Cu [Fm-3m], foreign Ru atom on the (111) crystal face, substitutional Ru in the Cu edge row of a close-packed step (type B, triangular microfacet), Ru–Ru spacing 7.6 Å along the step, unreconstructed vicinal (332) with 11.7 Å terraces by GGA-PBEsol → vertical position with respect to the bulk-terminated step edge (positive upward) -0.10 Å, lateral distance from the unrelaxed step edge (positive towards the lower terrace) -0.09 Å, shortest Ru-Cu interatomic distance 2.44 Å
Ru [P63/mmc], foreign Au atom on the (0001) crystal face, unreconstructed vicinal (01-19) surface with alternating A and B steps, mean terrace width 10.5 Å, Au adatom attached to the close-packed B step (triangular microfacet), one Au per 8.1 Å of step length by GGA-PBEsol → vertical position with respect to the bulk-terminated step edge (positive upward) 0.05 Å, lateral distance from the unrelaxed step edge (positive towards the lower terrace) 2.31 Å, shortest Au-Ru interatomic distance 2.67 Å